At the r2SCAN meta-GGA level, the neutral point defect V_I (3-fold site) in AcI6Na2Rb (R3) (30 atoms per supercell) shows a total spin moment m_s of the cell of 1 μ_B and a maximum local spin moment of 0.138 μ_B.